First-principles data

Crystal  Symmetry  Theory  Net magnetic moment [μB per atom]
ZrIr  Cmcm, orthorhombic  r2SCAN  0.00
Fe3Co4RhB2  P4/mbm  PBE  1.36
VNi3B5  Cmcm, orthorhombic  r2SCAN  0.00
NiB4  Pnnm, orthorhombic  r2SCAN  0.00